Calculations on a 2D slab of CoTeBr in C2/m, No. 12 (thickness 1 layer) with HSE06+BSE yield a binding energy of the lowest Q = 0 exciton of 0.643 eV and an optical gap (lowest bright exciton) of 1.349 eV. With PET-OMat-S (machine-learned potential), we obtain for Sn-site In (site 2 of 2) in HgZnSn2Sb4 in I-4, No. 82 (site fraction 1/8) a substitution energy of -0.03 eV. With PET-OMat-S (machine-learned potential), we obtain for Rb2PtAs2(1 0 0) surface in Cmcm, No. 63 (13.2 Å thick) a surface energy σ of 0.18 J/m^2. With DFT-HSE06, we obtain for Ag-site In (site 1 of 2) in TiAg3Zn12 in P4/mmm, No. 123 (site fraction 1/6) a substitution energy of 0.89 eV. Calculations on CaAgAsO4(1 0 0) surface in I-4, No. 82 (5.6 Å thick) with vdW-DF2 yield an electron affinity χ of 3.93 eV. Calculations on Mn4Ru8Sb3As in Pm-3m, No. 221 with MACE-MPA-0 (machine-learned potential) yield a Voigt–Reuss–Hill shear modulus of 77.43 GPa, a Hill-averaged Young's modulus of 207.7 GPa, a Γ-point frequency of the computational cell's topmost phonon branch of 230.3 cm^-1, a formation energy referenced to the Fm-3m phases of MnRu2Sb and MnRu2As of 3.159 meV per atom, a Hill-averaged Poisson ratio of 0.341 and a polycrystalline longitudinal sound velocity of 5.583 km s⁻¹. Calculations on a neutral Se vacancy in spinel MgIn2Se4 (vs. pure elements, 28 atoms/cell) with DFT-PBEsol yield a defect formation enthalpy ΔHf of 2.30 eV. With PET-MAD-S 1.6 (machine-learned potential), we obtain for Sr4PSbI2 in P2/m, No. 10 a ΔEf of -1.69 eV per atom. With r²SCAN+D3(BJ), we obtain for Ti-site Al in TiSn3S2Se6 in P3m1, No. 156 (site fraction 1/4) a substitution energy of 1.94 eV. With DFT-r2SCAN, we obtain for Ge-site Cd in cristobalite-type GeO2 in P4_12_12, No. 92 (x_Cd = 6.25%) a cell spin magnetic moment of 2 μB and a largest single-site spin moment (m_max) of 0.356 μB. With DFT-r2SCAN, we obtain for Mn4VPtC2 in Immm a bulk modulus B of 312 GPa. With PBEsol+DMFT, we obtain for MgMnCr4Se8 in F-43m, No. 216 a long-time d-shell moment in the paramagnet (maximum over sites) of 4.749 μB and a largest equal-time local magnetic moment of any d shell of 4.778 μB. With DFT-r2SCAN, we obtain for the (001) surface of NbNiSi in Pnma (14.0 Å film) a nearest-neighbor distance averaged over all atoms of 2.400 Å, a film thickness (nucleus to nucleus) of 12.75 Å and a minimum nearest-neighbour distance of 2.265 Å. Calculations on WPt12 in Im-3 with BLYP yield an electronic density of states near the Fermi level (within about 0.4 eV) of 1.088 states/eV per atom. With DFT (LDA), we obtain for a neutral F vacancy in CsHgBiF6 in P312, No. 149 (vs. pure elements, 27 atoms/cell) (remark: doubtful: it includes the strain energy of another functional's geometry) a defect formation enthalpy ΔHf of 4.67 eV. Calculations on Rh4BiP3S4 in R3, No. 146 with mBJ yield a calculated band gap of 1.23 eV. Calculations on BaIn2Te4(1 0 0) surface in I422, No. 97 (8.5 Å thick) with DFT-HSE06 yield a calculated smallest valence-to-conduction band gap at the same k-point of 2.308 eV. Calculations on K2PbSeTe(0 1 0) surface in P2_1/m, No. 11 (9.0 Å thick) with PBEsol+D3 yield an ionisation energy of 3.78 eV. With PET-OMat-S (machine-learned potential), we obtain for ScFeAl2 in P4/mmm, No. 123 (remark: doubtful: it relaxed to a cell whose proportions differ from the given one's by over 8%) an atomic volume of 15.4 A^3/atom. With r²SCAN+D3(BJ)-ATM, we obtain for O-site N (site 1 of 2) in 9R-BaRuO3 (site fraction 1/18) an electronic density of states near the Fermi level (within about 0.4 eV) of 0.493 states/eV per atom. With r²SCAN+SOC, we obtain for a neutral Y vacancy (site 2 of 2) in Y3Au7Ga4 in P-1, No. 2 (vs. pure elements, 28 atoms/cell) (remark: doubtful: it includes the strain energy of another functional's geometry) a defect formation enthalpy ΔHf of 3.58 eV. Calculations on rock-salt ScSe with optB86b-vdW yield an electronic density of states near the Fermi level (within about 0.4 eV) of 0.663 states/eV per atom. With DFT-r2SCAN, we obtain for V6MnCo in P4/mmm, No. 123 a cell parameter a of 4.107 Å and a lattice constant c of 5.804 Å. With OFR2, we obtain for Ru-site Ir in TaRuP in Pnma, No. 62 (site fraction 1/8) an electronic density of states near the Fermi level (within about 0.4 eV) of 0.368 states/eV per atom. Calculations on W2Ru3Co3 in P-6m2, No. 187 with HISS yield an electronic density of states near the Fermi level (within about 0.4 eV) of 0.394 states/eV per atom. With DFT-r2SCAN, we obtain for Au5Ag4Zn4 in P-1, No. 2 (remark: doubtful) an electronic density of states near the Fermi level (within about 0.4 eV) of 0.297 states/eV per atom. With DFT-PBEsol, we obtain for vanadium-site In in V2PdAuS4 in P-3m1, No. 164 (site fraction 1/8) a substitution energy of 5.14 eV. Calculations on a neutral Hf vacancy in VHfNbC3 in P3m1, No. 156 (24-atom supercell) with optPBE-vdW yield an electronic density of states near the Fermi level (within about 0.4 eV) of 0.366 states/eV per atom. With PBEsol+DMFT, we obtain for Ti3Fe3As2P in P-6, No. 174 a calculated band gap of 0.00 eV. With rev-vdW-DF2, we obtain for Ti2ZrS3Se3 in R3 an electronic density of states near the Fermi level (within about 0.4 eV) of 0.293 states/eV per atom. With DFT-HSE06, we obtain for Ta3C2(11-20) surface in R-3m, No. 166 (10.9 Å thick) (remark: doubtful: it includes the strain energy of another functional's geometry) a surface energy σ of 3.79 J/m^2. Calculations on Mo-site W in Mo3Zn in Pm-3n, No. 223 (site fraction 1/24) with DFT-HSE06 (remark: doubtful: it includes the strain energy of another functional's geometry) yield a substitution energy of 0.21 eV.